DFT results

With DFT-r2SCAN, we obtain for As1 Cu1 Pb1 (P4/nmm) a total magnetic moment per atom of 0.00 μB per atom.
With DFT-r2SCAN, we obtain for the (1 3 1) surface plane of N6 Sc1 Y5 (C2/m) a surface energy per unit area of 1.12 J/m².